DFT results

compound  case  functional  remark  single stable charge state over the full range of E_F in the Si gap [e]
Si dangling bond (backed by two O and one Si) with As in place of the Si near the interface of SiO2 on Si(110)  depth in a-SiO2 = 1.4 Å, relative to interface 1  HISS  one site in one model; shallow levels aren't counted  0.00
Si4O5N2 on a Si(001) substrate  Si dangling bond (backed by three Si, a centre of the Pb family) near the interface, 0.9 Å from interface 1 on the Si side  r2SCAN  one site in one model; shallow levels aren't counted  0.00